Simulation summary

YbPt intermetallic (space group Pm-3m) by MGGAC -> mean density of states in a window of roughly ±0.2 eV centred on E_F 0.289 states/eV per atom, average Fermi velocity 3.495 10⁵ m/s
Ti4CoAg3 intermetallic (space group P4/mmm) by r2SCAN+rVV10 -> mean density of states in a window of roughly ±0.2 eV centred on E_F 0.875 states/eV per atom, degree of spin polarisation around E_F 26.06 %, maximum site-projected spin moment 1.313 Bohr magnetons